Simulation summary

compound	space group	method	remark	E_form [eV/atom]	measured
In2NP	R3m	GGA-PBEsol	-	0.06	-
InGa2AlSb3As	Cm	DFT-LDA	-	-0.15	-
ZrScAg3Hg3	Pm	r²SCAN	-	-0.17	-
Ge3P4	P63/m	PET-OMAD-S (machine-learned potential)	-	0.23	-
Hf3SSe5	Cm	PBE+D3(BJ)	-	-1.39	-
alpha-cristobalite silica	-	DFT-LDA	doubtful: it includes the strain energy of another functional's geometry	-3.03	formation enthalpy = -909.5 kJ/mol (α-cristobalite, 298 K)
MnFeNi2	Pmmm	SevenNet-0 (machine-learned potential)	not the ground state	0.01	-
PdSeS	P21/c	GGA-PBE	doubtful: it includes the strain energy of another functional's geometry	-0.23	-
InAlPAs	R3m	GGA-PBEsol	doubtful: it includes the strain energy of another functional's geometry	-0.30	-
tetragonal molybdenum disilicide	-	GGA-PBEsol	-	-0.61	formation enthalpy = -31.48 kcal/mol, or -0.455 eV/atom (298 K)
WIrO4	Cmmm	GGA-PBEsol	-	-1.45	-
Sb4Se3S3	Pmn21	r²SCAN	doubtful: it includes the strain energy of another functional's geometry	-0.27	-
SiGeN2O	P21	SevenNet-0+D3(BJ) (machine-learned potential)	-	-1.20	-
zirconium nitride (ZrN)	P63/mmc	PET-OMat-S (machine-learned potential)	-	-1.47	ZrN (Fm-3m): formation enthalpy = -87 kcal/mol (298 K)
La2ScTl9	P-3m1	LAK	doubtful: it includes the strain energy of another functional's geometry	-0.05	-
SiGeO4	C2221	r²SCAN	doubtful: it includes the strain energy of another functional's geometry	-2.40	-